Calculated properties

gas-phase reaction AlCl(NH2)2 → AlCl(NH2) + NH2 / a collision-limit estimate on CCSD(T)//PBE0-D3(BJ) (remark: not checked against measurements) / upper bound on log10(k∞/s⁻¹) at 200 °C -30.8 / upper bound on log10(k∞/s⁻¹) at 300 °C -22.2 / upper bound on log10(k∞/s⁻¹) at 400 °C -16.2